r2SCAN ΔSCF on r2SCAN+rVV10 geometries run on GaN(0001) with OH (θ = 3/4) and H2O (θ = 1/4) coadsorbed on separate top-layer Ga atoms, surface Ga atom (bonded to 3 N, and to Cl of the adsorbate; 1.9 Å below the adsorbate-free surface's top heavy atom) beside reacted SiMe3Cl (split into C3H10OSi (with OH from the slab, with no bond to the surface) and Cl (on Ga)), 0.95 nm⁻² coverage (remark: its lab check passed, but had no case like this; the slab has an unscreened polarization field; the surface is metastable, as it has a lower form; other products may be lower) finished: final-state (screening) part of the Ga 2p3/2 shift (relative to the substrate's own line) = 0.14 eV